compound  space group  method  result
intermetallic ScMg6Ag  No. 187  r2SCAN  avg. Im ε_inter for λ from 800 to 2500 nm 66
SrSe4Br6  No. 2  HSE06  calculated bandgap energy 2.39 eV
NbON  No. 43  r2SCAN shifted to the HSE06 gap  refractive index for 589 nm light polarised parallel to the a-axis 3.14; refractive index along the b axis at 589 nm 3.48; refractive index along the c axis at 589 nm 3.24
AuY4C2S  No. 187  r2SCAN  bulk modulus B 102 GPa